First-principles data

## Sr3GeS (Pm-3m)
CAM-B3LYP results
computed Eg: 2.06 eV